Compound & Space group & System & Functional & Remark & Result \\
\hline
RhPdAuIn₂ & P2/m & (0 0 1) surface plane & DFT (r2SCAN) & on the PdIn side of (001), next to In and Pd & energy of dissociatively adsorbed H₂ with adjacent fragments, using the r²SCAN functional 0.28 eV \\
Sr₄Bi₂O₉ & P2₁/c & - & DFT (r2SCAN) & - & G-modulus 51 GPa; elastic modulus (E) 131 GPa \\
Li₄La₂BeSiO₈ & P4̄2m & (1 0 3) surface plane & DFT (r2SCAN) & - & E_surf 1.01 J/m2 \\
Ga₃Al₅O₁₂ & C2/c & - & hybrid DFT (HSE06) & - & density 4.65 g/cm3; signed distance to the hull of all other phases (positive above) 7 meV atom⁻¹ \\
Al₅GeP₄ & R3m & - & DFT-PBEsol & - & total magnetic moment per atom 0.00 Bohr magnetons per atom \\
CsRu6Al4As2 & P4/mmm & - & DFT (r2SCAN) & - & average volume per atom 17.8 Å³ per atom \\
Ga32As8P23N & I-42m & - & r2SCANh & - & calculated electronic band gap Eg with SOC included 1.59 eV; density 4.52 g/cm3; signed distance to the hull of all other phases (positive above) 29 meV atom⁻¹ \\
Pd₅Pt₃As₁₆ & R3̄ & (011̄2) surface plane, slab: large & DFT (r2SCAN) & - & E_ads(H) from r2SCAN -0.17 eV; E_ads(S) from r2SCAN -0.10 eV; E_ads(H) − E_ads(S) (r2SCAN) -0.07 eV \\
Li₂ZnSiTe₄ & I4̄ & - & hybrid DFT (HSE06) & - & calculated smallest direct band-gap energy Eg,dir 2.66 eV; calculated electronic band gap Eg with SOC included 2.22 eV; density 4.37 g/cm3; signed distance to the hull of all other phases (positive above) -8 meV atom⁻¹ \\
LiBa₂Th₂ONF₈ & I4̄m2 & - & a fit to the RPA's screening (on r2SCAN's bands) & - & range-separation parameter of the model dielectric function 1.42 Å⁻¹ \\
BaSr₂Be₂O₃Te₂ & R32 & - & hybrid DFT (HSE06) & - & calculated smallest direct band-gap energy Eg,dir 3.40 eV; calculated electronic band gap Eg with SOC included 2.76 eV; density 4.45 g/cm3; signed distance to the hull of all other phases (positive above) 4 meV atom⁻¹ \\
actinium sulfide & Pnma & - & hybrid DFT (HSE06) & - & heat of formation -2.43 eV per atom \\